{"compound": "Ba₃Sc₂Ge₄O₁₄", "space_group": "C2", "method": "HSE06", "computed band gap [eV]": 4.7}
{"compound": "inverse perovskite LiBaH₃", "method": "r²SCAN", "mean Bader basin volume (Li) [Å³]": 3.4, "mean Bader basin volume (Ba) [Å³]": 25.4, "mean Bader basin volume (H) [Å³]": 11.7}
{"compound": "hexagonal RbMgF₃", "method": "r²SCAN", "shear modulus [GPa]": 39.7, "Young's modulus [GPa]": 99.1, "Poisson ratio": 0.25, "density [g/cm³]": 3.98, "hydrostatic bulk modulus [GPa]": 65.1, "universal anisotropy index": 0.03}
{"compound": "hafnium iron boride (Hf₂Fe₅B₄)", "space_group": "Fmmm", "method": "r²SCAN", "electrons per atom (filled shells, Hf 5d)": 3.0, "band centre from the Fermi level (filled shells, Hf 5d) [eV]": -3.12, "electrons per atom (filled shells, Fe 3d)": 6.8, "band centre from the Fermi level (filled shells, Fe 3d) [eV]": -2.68, "electrons per atom (filled shells, B 2p)": 2.7, "band centre from the Fermi level (filled shells, B 2p) [eV]": -4.03}
{"compound": "terbium iridium germanide (TbIr₂Ge₂)", "space_group": "P4/nmm", "method": "r²SCAN", "width of hyperbolic range [eV]": 0.00, "mean interband ε2 from 800 to 2500 nm": 32}
{"compound": "Mg-Zr-Rh-Cu compound MgZrRhCu", "space_group": "F4̄3m", "method": "r²SCAN", "formation energy [eV per atom]": -0.4}
{"compound": "zinc manganese niobium oxide (Zn₂Mn₂Nb₂O₉)", "space_group": "P3̄c1", "method": "r2SCAN+U", "bulk over shear modulus": 2.89, "longitudinal sound speed [km/s]": 6.29, "transverse sound speed [km/s]": 3.06, "mean sound speed [km/s]": 3.44, "Debye temperature [K]": 455, "minimum lattice thermal conductivity [W/(m K)]": 1.4}
{"compound": "Na₃Rh(NO₂)₆", "space_group": "R3̄m", "method": "r²SCAN", "electron density of states mass [m_e]": 18, "effective density of conduction states at 300 K [per cm³]": 1.9e+21, "distance to the next conduction band [eV]": 0.00, "hole mass [m_e]": 2.6, "hole density of states mass [m_e]": 9.3, "effective density of valence states at 300 K [per cm³]": 7.1e+20}
{"compound": "C₈H₃₀N₄O₂₄Sc₂", "space_group": "P1̄", "method": "r2SCAN+rVV10", "nearest neighbours (H–O) [Å]": 0.97, "nearest neighbours (H–C) [Å]": 1.09, "nearest neighbours (N–O) [Å]": 1.21, "nearest neighbours (C–O) [Å]": 1.43, "nearest neighbours (Sc–O) [Å]": 2.04}
{"compound": "antiperovskite La₃AlC", "method": "r²SCAN", "permittivity at 633 nm (ε1)": -4.0, "permittivity at 633 nm (ε2)": 19}
{"compound": "palladium gold antimonide (Pd₈AuSb₂)", "space_group": "C2/m", "method": "r²SCAN", "electrons per atom (filled shells, Sb 5p)": 3.1, "band centre from the Fermi level (filled shells, Sb 5p) [eV]": -4.67}
{"compound": "Rh-Zn-Ga compound Rh₂ZnGa", "space_group": "P4/mmm", "method": "r²SCAN", "field gradient Vzz (Rh) [×10²¹ V/m²]": -2.45, "field gradient's asymmetry (Rh)": 0.92, "field gradient Vzz (Zn) [×10²¹ V/m²]": -0.92, "field gradient's asymmetry (Zn)": 0.00, "quadrupole coupling size (Zn) [MHz]": 2.71, "highest NQR line (Zn) [MHz]": 0.814}